formula  system  functional  remark  intrinsic coercive field from the maximum slope of the switching path, forward [MV/cm]  intrinsic coercive field from the maximum slope of the switching path, backward [MV/cm]
polar orthorhombic (Pca21) HfO2 with Mg on 3.12% of the cation sites and compensating vacancies on 1.56% of the O sites  (001) film at -3% biaxial strain, one quasi-random Hf31MgO63 cell, uniform polarization reversal with the polar and spacer layers swapping roles  r2SCAN  the same calculation in r2SCAN+rVV10 missed its lab check; real films switch at far lower fields  17.5  15.8
wurtzite GaN with 8.33% Yb on the cation sublattice  stress-free, one quasi-random Ga44Yb4N48 cell, uniform polarization reversal through the layered hexagonal structure  PBEsol  the same calculation in r2SCAN+rVV10 missed its lab check; real films switch at far lower fields  34.4  34.3
polar orthorhombic (Pca21) Hf0.25Zr0.75O2 with Ce on 6.25% of the cation sites  stress-free, one quasi-random Zr23Hf7Ce2O64 cell, uniform polarization reversal with the polar and spacer layers swapping roles  r2SCAN  the same calculation in r2SCAN+rVV10 missed its lab check; another path to the same state is lower; real films switch at far lower fields  12.4  12.7
wurtzite AlN co-doped with Zn (12.5% of cation sites) and Ti (12.5% of cation sites)  stress-free, one quasi-random Al36Zn6Ti6N48 cell, uniform polarization reversal through the layered hexagonal structure  r2SCAN  the same calculation in r2SCAN+rVV10 missed its lab check; real films switch at far lower fields  22.4  22.5
polar orthorhombic (Pca21) Hf0.5Zr0.5O2 with Cd on 9.38% of the cation sites and compensating vacancies on 4.69% of the O sites  stress-free, one quasi-random Zr15Hf14Cd3O61 cell, uniform polarization reversal with oxygen crossing the cation planes, through Pbcm  r2SCAN  the same calculation in r2SCAN+rVV10 missed its lab check; the polar phase is strongly distorted; a more distorted form of the stress-free polar phase is lower; real films switch at far lower fields  20.8  24.9
polar orthorhombic (Pca21) ZrO$_2$ with Y on 6.25% of the cation sites and compensating vacancies on 1.56% of the O sites  (111) film at -3% biaxial strain, one quasi-random Zr30Y2O63 cell, uniform polarization reversal with oxygen crossing the cation planes, through Pbcm  r²SCAN+rVV10  this method missed its lab check; real films switch at far lower fields  12.6  11.5
polar orthorhombic (Pca21) ZrO2 with Sn on 18.8% of the cation sites  stress-free, one quasi-random Zr26Sn6O64 cell, uniform polarization reversal with the polar and spacer layers swapping roles  r²SCAN+rVV10  this method missed its lab check; real films switch at far lower fields  7.3  8.5
Ti-doped polar orthorhombic ZrO$_2$ (Pca2₁) with Ti on 3.12% of cation sites  stress-free, one quasi-random Zr31TiO64 cell, uniform polarization reversal with oxygen crossing the cation planes, through Pbcm  LDA  the same calculation in r2SCAN+rVV10 missed its lab check; real films switch at far lower fields  13.8  13.9
polar orthorhombic (Pca21) Hf$_{0.5}$Zr$_{0.5}$O$_2$ with La on 6.25% of the cation sites and compensating vacancies on 1.56% of the O sites  stress-free, one quasi-random Hf15Zr15La2O63 cell, uniform polarization reversal with oxygen crossing the cation planes, through Pbcm  PBEsol  the same calculation in r2SCAN+rVV10 missed its lab check; real films switch at far lower fields  16.8  17.0
polar orthorhombic (Pca21) HfO$_2$ with Ba on 3.12% of the cation sites and compensating vacancies on 1.56% of the O sites  (111) film at +1% biaxial strain, one quasi-random Hf31BaO63 cell, uniform polarization reversal through the tetragonal structure  r2SCAN  the same calculation in r2SCAN+rVV10 missed its lab check; the tetragonal structure is distorted; real films switch at far lower fields  19.2  9.5
wurtzite-structure GaN alloyed with Sc at 25% cation-site occupancy, Sc atoms filling entire columns along c  stress-free, Ga36Sc12N48 cell, uniform polarization reversal through the layered hexagonal structure  LDA  the same calculation in r2SCAN+rVV10 missed its lab check; real films switch at far lower fields  27.6  27.6
polar orthorhombic (Pca21) ZrO$_2$ with Gd on 6.25% of the cation sites and compensating vacancies on 1.56% of the O sites  (001) film at -1% biaxial strain, one quasi-random Zr30Gd2O63 cell, uniform polarization reversal through the tetragonal structure  LDA  the same calculation in r2SCAN+rVV10 missed its lab check; real films switch at far lower fields  9.0  7.3